crystal, symmetry, case, functional, result
NbRh, Pmma, "(110) surface, 5.1 Å film", r²SCAN+rVV10, work function 4.15 eV
MnCr₃Co₄Ge₄, C2/m, -, r²SCAN, net magnetization 1.23 μB per atom
Fe₃PtPdNi₇, Pmm2, "neutral platinum vacancy, 48 atoms per supercell", r²SCAN, average DOS within approximately ±0.4 eV of the Fermi level 0.601 states/eV per atom; spin polarization near EF -54.89 %; net spin magnetisation per cell 62.14 Bohr magnetons; maximum site-projected spin moment 3.348 Bohr magnetons
Zr₆Ti₁₂O, R3̄m, "(0001) facet, 9.6 Å thin film", HISS, average DOS within approximately ±0.2 eV of the Fermi level 1.078 states/eV per atom
Li₈N₂Te, I4₁md, -, r²SCAN-L, calculated largest gap near EF 2.746 eV; calculated occupied-unoccupied gap 2.746 eV
Mg₂PtSn, P6₃/mmc, -, r²SCAN, average DOS within approximately ±0.2 eV of the Fermi level 0.186 states/eV per atom
CrPdAu₂, P4/mmm, -, r²SCAN, average DOS within approximately ±0.4 eV of the Fermi level 0.589 states/eV per atom; spin polarization near EF 75.73 %; maximum site-projected spin moment 3.820 Bohr magnetons
ZrRuNiIn, F-43m, -, LDA (VWN), average DOS within approximately ±0.4 eV of the Fermi level 0.675 states/eV per atom